Computed values

MgZnCd₂O₄ (Pmmm)
functional: GGA-PBEsol
mean interatomic distance between zinc and its 6 nearest neighbouring atoms: 2.273 Å